DFT results

Q: What does r2SCAN+rVV10 give for a (100) slab of NiTa<sub>2</sub>Si<sub>2</sub> [C2/m] (slab thickness = 8.3 Å) (remark: doubtful: it includes the strain energy of another functional's geometry)?
A: The γ<sub>surf</sub> is 3.26 J m⁻².

Q: What does PET-OMAD-S (machine-learned potential) give for the (100) surface of TaTi2Si3 [P2/m] (11.2 Å film)?
A: The γ<sub>surf</sub> is 1.87 J m⁻².

Task: estimate the DFT (r2SCAN) result for a (001) slab of CoHfSi [Pnma] (slab thickness = 10.5 Å).
Answer: γ<sub>surf</sub> 2.87 J m⁻²

Task: estimate the DFT (r2SCAN) result for a (10-10) slab of Cu<sub>2</sub>IrMg<sub>3</sub> [P-3m1] (slab thickness = 11.4 Å).
Answer: γ<sub>surf</sub> 1.56 J m⁻²

Task: estimate the SCAN+rVV10 result for the (11-20) surface of NaIrS2 [P-3m1] (7.3 Å film) (remark: doubtful: it includes the strain energy of another functional's geometry).
Answer: γ<sub>surf</sub> 1.34 J m⁻²

Q: What does r2SCAN+D3(BJ) give for a (100) slab of Cs<sub>2</sub>SbOF<sub>5</sub> [I4mm] (slab thickness = 9.5 Å)?
A: The γ<sub>surf</sub> is 0.20 J m⁻².

Q: What does hybrid DFT (HSE06) give for the (100) surface of K2CdCl4 [C2/m] (17.2 Å film)?
A: The γ<sub>surf</sub> is 0.20 J m⁻².

Task: estimate the hybrid DFT (HSE06) result for a (110) slab of RuSbAs [P2<sub>1</sub>/c] (slab thickness = 12.4 Å) (remark: doubtful: it includes the strain energy of another functional's geometry).
Answer: γ<sub>surf</sub> 1.65 J m⁻²

Task: estimate the r2SCAN+rVV10 result for a (11-20) slab of Al<sub>3</sub>CoRhRu [P3m1] (slab thickness = 6.2 Å) (remark: doubtful: it includes the strain energy of another functional's geometry).
Answer: γ<sub>surf</sub> 2.71 J m⁻²

Q: What does rev-vdW-DF2 give for a (010) slab of PdHfSi [P2<sub>1</sub>/m] (slab thickness = 3.9 Å) (remark: doubtful: it includes the strain energy of another functional's geometry)?
A: The γ<sub>surf</sub> is 2.33 J m⁻².

Task: estimate the DFT (PBEsol) result for the (100) surface of Ti5ZnSb2 [I4/mcm] (10.4 Å film).
Answer: γ<sub>surf</sub> 1.68 J m⁻²

Task: estimate the DFT (r2SCAN) result for a (110) slab of Ir<sub>5</sub>Mo<sub>4</sub>V [P4/mmm] (slab thickness = 5.8 Å).
Answer: γ<sub>surf</sub> 3.39 J m⁻²